Calculated properties

crystal	space group	case	method	result
titanium vanadium nitride Ti3VN4	No. 166	-	r2SCAN	highest magnetic moment on any atom 1.37 μB; volume magnetization μ0M 0.00 T; modulus of the electron spin polarization P(EF) 0.00 %; magnetic energy difference ΔE = E_other − EFM (lowest-energy other order) -178 meV per magnetic atom
nickel niobium oxide NiNbO4	No. 12	-	r2SCAN	theoretical density 4.96 g/cm3; energy above the convex hull of competing phases 61 meV per atom; cohesion energy 5.82 eV per atom; total DOS at the Fermi energy 0.30 per eV per atom
ordered Mg0.5Cd0.5GeP2	No. 82	light: 520, lifetime: 1, gap: HSE06, bands: semilocal	AMSET (on r2SCAN's bands)	μe in the photovoltaic cell 395.6 cm²/(V s); hole drift mobility in the PV cell 221.7 cm²/(V s)
GaMoO2	P-1	-	r2SCAN	average volume per atom 11.8 Å³/atom
chalcopyrite CdSnSb2	-	start: r²SCAN	G0W0's levels and their symmetry (from r2SCAN, with HSE06's spin-orbit coupling)	G₀W₀ margin of the topological class 0.06 eV; E_inv (G0W0, negative for inverted bands) -0.06 eV
ordered Sr0.5Ca0.5O	No. 166	spin-restricted	r2SCAN	average volume per atom 15.4 Å³/atom
Y2Mn3P4	C2/m	-	r2SCAN+rVV10	average volume per atom 19.0 Å³/atom
cobalt palladium oxide CoPdO4	No. 13	-	r2SCAN+U	average volume per atom 9.4 Å³/atom
WFeSi	Ama2	-	r2SCAN	magnetic moment 0.00 μB/atom
hafnium niobium manganese germanide HfNbMn3Ge	No. 186	-	r2SCAN	formation energy per atom -0.29 eV per atom
LaV2Cu2	R-3m	-	r2SCAN	formation energy per atom -0.08 eV per atom
ordered Rb0.5Li0.5NO3	No. 7	start: r²SCAN	G₀W₀@r2SCAN	minimum direct G0W0 band gap (r2SCAN starting point) 7.93 eV; G₀W₀/r²SCAN gap difference Eg(direct) − Eg(fundamental) 0.00 eV
iron cobalt boride Fe3CoB3	No. 62	-	r2SCAN	highest magnetic moment on any atom 2.42 μB; volume magnetization μ0M 1.58 T; modulus of the electron spin polarization P(EF) 51 %; magnetic energy difference ΔE = E_other − EFM (lowest-energy other order) 61 meV per magnetic atom
Hf9Ta10O16H13	I-4m2	-	r2SCAN+rVV10	formation energy per atom -1.99 eV per atom
FeO	C2/c	-	r2SCAN+U	current spin polarization P (maximized over direction) 0.00 %; maximum altermagnetic spin splitting 0.00 eV; mean altermagnetic spin-splitting energy ⟨ΔE⟩ 0.000 eV; altermagnetic (AM) stabilisation energy ΔE = min(E_non-AM) − min(EAM) -2.0 meV per magnetic atom
BaFeSbSe4	No. 14	-	r2SCAN	magnetic moment 0.00 μB/atom